First-principles data

## CdAu4Gd3 in Im-3m
r2SCAN results
maximum on-site magnetic moment: 7.16 Bohr magnetons
net magnetization: 0.48 T
magnitude of the spin polarisation P at the Fermi energy: 5 %
magnetic energy difference ΔE = E_other − EFM (lowest-energy other order): -4.9 meV per magnetic atom

## NaLi2Fe3O6 in C2/m
r2SCAN results
formation energy from the elements: -1.81 eV atom⁻¹

## Co4ZnO5 in I-4
r2SCAN+U results
cell volume per atom: 11.9 Å³ per atom

## Cu4SrP2 in P4_2/mnm
r2SCAN+rVV10 results
formation energy from the elements: -0.45 eV atom⁻¹

## Zr3N2Se2Br2 in R-3m
HSE06 results
calculated min. direct gap: 1.80 eV

## NaSbSe2 in C2/c
r2SCAN results
formation energy from the elements: -0.76 eV atom⁻¹

## AlPd8Ni in Cmmm
PBE results
maximum on-site magnetic moment: 0.69 Bohr magnetons
net magnetization: 0.12 T
magnitude of the spin polarisation P at the Fermi energy: 30 %
magnetic energy difference ΔE = E_other − EFM (lowest-energy other order): 4 meV per magnetic atom

## Co2SbTe in P-6m2
r2SCAN results
mass density: 8.34 g/cm3
E_coh: 3.59 eV atom⁻¹
DOS at the Fermi level: 0.521 per eV per atom